r2SCAN gives an O atom (bonded to 1 In and 2 Ga at 1.87 to 2.29 Å) in low-density amorphous InGaZnO4 (4.75 g/cm³) (defect-free, quenched sample 7) (remark: such values missed their lab check; a learned potential made the glass) a ¹⁷O NMR quadrupolar coupling parameter C_Q of 5.33 MHz and an electric field gradient asymmetry parameter of 0.55.